crystal, space group, system, method, remark, result
Cd2F3Cl, No. 160, 2 GPa, PBE, -, lattice constant a 3.817 Å; lattice constant c 23.04 Å; density 5.436 g/cm³; mean distance to the nearest neighbour 2.375 Å; mean distance from the Cd site to its first shell of neighbours 2.351 Å
InAlSbAs, Pmm2, -, PBE, -, volume 30 Å³ per atom
Li7BiO6, R3, on the lattice of Li7NbO6, PBEsol, -, elastic constant C33 182.8 GPa; elastic constant C44 70.84 GPa; Poisson's ratio (Hill average) 0.288; longitudinal speed of sound in a polycrystal 6.383 km/s; transverse speed of sound in a polycrystal 3.481 km/s; elastic Debye temperature 553.0 K
A15 SnV3, -, "(001) biaxial strain, ε = +0.5%", BLYP, -, density of states within about 0.2 eV of the Fermi level 1.502 states/eV per atom
Mn2AsPS6, -, "nanosheet, biaxial strain ε∥ = +3%", PBEsol, doubtful, "energy relative to the unstrained cell 16.06 meV/atom; mean in-plane stress, positive in tension 2.897 N/m"
chalcopyrite ZnSiSb2, -, -, PBE, -, theoretical band gap 0.3 eV
Sn2HgCa, No. 123, -, PET-OMat-S (machine-learned potential), -, elastic constant C44 9.75 GPa; Poisson's ratio (Hill average) 0.336; longitudinal speed of sound in a polycrystal 2.840 km/s; transverse speed of sound in a polycrystal 1.410 km/s; elastic Debye temperature 158.2 K
Ti2NbSi2Ge, No. 10, -, PBEsol, -, density of states within about 0.2 eV of the Fermi level 0.576 states/eV per atom